Compound	Symmetry	Case	Method	Remark	Result	measured
Pt<sub>4</sub>V	I4/m	(110) slab, 4.3 Å slab	DFT (r2SCAN)	-	surface energy γ 2.36 J/m2	-
beta-W	-	Ca<sub>W</sub> (12-fold site), 1 out of 32	MS0	doubtful: it includes the strain energy of another functional's geometry	substitution energy 5.38 eV	-
In<sub>2</sub>PAs	Pmn2<sub>1</sub>	(100) slab, 8.5 Å slab	hybrid DFT (HSE06)	-	theoretical lowest direct band-gap energy E<sub>dir</sub> 1.715 eV	-
TaSiP	P4/nmm	(100) slab, 5.1 Å slab	HISS	-	N(E) within ~0.2 eV of E<sub>F</sub> 0.584 states/eV per atom	-
In<sub>2</sub>K<sub>3</sub>Br<sub>5</sub>	I4/mmm	(110) slab, 13.0 Å slab	DFT (PBEsol)	-	surface energy γ 0.09 J/m2	-
Pd<sub>4</sub>Zr<sub>3</sub>Sb<sub>4</sub>	I-42m	V<sub>Sb</sub>[0] (site 1 of 2), supercell of 33 atoms	DFT (r2SCAN)	doubtful: the moment doesn't fit the electron count, so bands are partly filled on this k-mesh	total magnetization of the cell 0.801 μB; maximum local spin moment 0.149 μB	-
TlHgCsCl<sub>6</sub>	P312	-	DFT (r2SCAN)	doubtful	hole effective mass (harmonic mean over directions) 4.612 m_e	-
CrIn<sub>2</sub>TeO<sub>8</sub>	Cmmm	N<sub>O</sub> (next to 1 Cr), 1 out of 16	SCAN+rVV10	-	total magnetization of the cell 3 μB; maximum local spin moment 2.111 μB	-
β-As2Te3	R-3m	Be substituting for Te (6-fold site), 1 in 21	r2SCAN+D3(BJ)	-	lattice constant a 3.965 Å; c lattice constant 29.98 Å; average of the 6 shortest interatomic distances from the doping site 2.455 Å; relative change in volume per atom -3.253 %	-
SnGeSi<sub>2</sub>O<sub>8</sub>	Pm	N<sub>O</sub> (site 2 of 8), 12.5% N doping	DFT (r2SCAN)	-	lattice constant a 4.399 Å; unit-cell edge length b 2.884 Å; c lattice constant 8.876 Å; average of the 3 shortest interatomic distances from the doping site 1.860 Å; relative change in volume per atom 1.901 %	-
Ni<sub>5</sub>Ti	F-43m	-	DFT (r2SCAN)	-	Hill-averaged Poisson ratio 0.286; polycrystalline longitudinal elastic wave velocity v<sub>l</sub> 6.566 km/s; isotropic aggregate V<sub>S</sub> 3.596 km/s; Debye temperature derived from elastic moduli 530.3 K	-
LuCsTe<sub>2</sub>	R-3m	(11-20) slab, 8.8 Å slab	DFT (PBEsol)	-	surface energy γ 0.39 J/m2	-
CaHI	P4/nmm	sheet, 1 layer	HSE06+D3	-	E<sub>vac</sub> − E<sub>CBM</sub> 2.27 eV	-
Ga<sub>2</sub>In<sub>2</sub>P<sub>3</sub>As	P3m1	(11-20) slab, 10.1 Å slab	mBEEF	-	E<sub>vac</sub> − E<sub>CBM</sub> 3.91 eV	-
Sc3BiTe2	I4/mmm	(110) surface, 11.7 Å film	DFT (r2SCAN)	-	avg. NN distance r<sub>NN</sub> 2.900 Å; film thickness t from the outermost nuclear positions 9.641 Å; shortest interatomic distance d<sub>min</sub> 2.832 Å	-
Pb4CdS5	I4	(110) surface, 6.5 Å film	HISS	-	theoretical band gap 2.73 eV	-
hexagonal VB<sub>2</sub>	-	Ni<sub>V</sub>, 1 out of 8	DFT (PBEsol)	-	N(E) within ~0.4 eV of E<sub>F</sub> 0.395 states/eV per atom	-
perovskite VGdO<sub>3</sub>	-	(001) slab, 7.9 Å slab	hybrid DFT (HSE06)	not the ground state	maximum local spin moment 6.948 μB	-
FeRu<sub>5</sub>Sc<sub>6</sub>	Immm	-	DFT (r2SCAN)	doubtful: the cell isn't fully relaxed	N(E) within ~0.4 eV of E<sub>F</sub> 0.696 states/eV per atom; spin polarization around the Fermi energy -27.75 %; maximum local spin moment 3.183 μB	-
Al<sub>3</sub>Ga<sub>4</sub>Ag	C2/m	(010) slab, 4.3 Å slab	DFT (PBEsol)	-	surface energy γ 0.87 J/m2	-
Cd<sub>7</sub>MgO<sub>8</sub>	P3m1	Cu<sub>Cd</sub> (site 1 of 3), 14.3% Cu doping	DFT (r2SCAN)	-	total magnetization of the cell 1.025 μB; maximum local spin moment 0.686 μB	-
Zn<sub>3</sub>HgCdTe<sub>5</sub>	R3m	(11-20) slab, 4.4 Å slab	hybrid DFT (HSE06)	-	E<sub>vac</sub> − E<sub>CBM</sub> 3.09 eV	-
Mo<sub>3</sub>WP<sub>6</sub>As<sub>2</sub>	Cm	Si<sub>P</sub> (site 2 of 6), 1 out of 18	optB88-vdW	-	N(E) within ~0.4 eV of E<sub>F</sub> 0.224 states/eV per atom	-
FrICl2	R-3m	(10-10) surface, 10.9 Å film	DFT (r2SCAN)	-	E<sub>vac</sub> − E<sub>CBM</sub> 3.57 eV	-
Nb<sub>2</sub>C	Pnma	(010) slab, 4.6 Å slab	DFT (r2SCAN)	-	avg. NN distance r<sub>NN</sub> 2.099 Å; film thickness t from the outermost nuclear positions 3.060 Å; shortest interatomic distance d<sub>min</sub> 2.053 Å	-
YHfSb	P4/nmm	(001) surface, 8.1 Å film	r2SCAN+rVV10	-	workfunction 2.24 eV	-
NiCoTi<sub>2</sub>Si<sub>2</sub>	Pmc2<sub>1</sub>	-	DFT (r2SCAN)	-	ΔE<sub>f</sub> -0.81 eV per atom	-
Al<sub>5</sub>Ag<sub>2</sub>Ni	R3m	Au<sub>Ag</sub> (next to 6 Ag and 6 Al), 1 out of 8	DFT (r2SCAN)	-	substitution energy -0.51 eV	-
Pb3SSeTe	C2/m	Cl substituting for S, 1 in 6	DFT (r2SCAN)	-	substitution energy -0.31 eV	-
CoSe<sub>2</sub>	P-3m1	-	PET-OMat-S (machine-learned potential)	doubtful: it includes the strain energy of another functional's geometry	ΔE<sub>f</sub> -0.28 eV per atom	CoSe2 (Pa-3): formation enthalpy -92.5 kJ/mol, or -0.32 eV/atom (298.15 K, from cell measurements at 343 to 431 K, electrochemical cell)
Hg4S3Se	P3m1	Te substituting for Se (site 2 of 2), 1 in 6	hybrid DFT (HSE06)	doubtful: it includes the strain energy of another functional's geometry	substitution energy 0.29 eV	-
Ni<sub>2</sub>PtCo<sub>2</sub>	I4/mmm	(110) slab, 3.6 Å slab	hybrid DFT (HSE06)	-	theoretical band gap 0.00 eV	-